Computed values

crystal & symmetry & theory & formation energy per atom [eV per atom] \\
\hline
Li-Th-Hg compound Li$_{2}$ThHg & Fm$\bar{3}$m & r²SCAN & 0.0 \\
zirconium hydride (ZrH$_{3}$) & P6$_{3}$/mmc & r²SCAN & -0.2 \\